DFT results

BiNS2F6 (#65), +1.5% [100]/[010] shear strain by G0W0+BSE → lowest direct exciton binding energy 3.055 eV, lowest dipole-allowed exciton energy 4.537 eV
MgNb2C (#160) by SevenNet-0 (machine-learned potential) → E_form -0.30 eV atom⁻¹